Simulation summary

* methyl alcohol adsorbed on an uncovered nickel (100) surface, adsorbed without dissociation, 1.04/nm²: RPBE minimum O-Ni distance between adsorbate O and surface Ni 2.19 Å